Computed values

compound; case; theory; Hirshfeld spin population of the CH2 fragment; Hirshfeld spin population of the carbon atom with no attached hydrogen; Hirshfeld spin population of the OH fragment; Hirshfeld spin population of the oxygen atom with no attached hydrogen
gaseous EtCOOH⁺; doublet, cation of: propionic acid; ωB97X-D3(BJ); 0.12; 0.05; 0.04; 0.75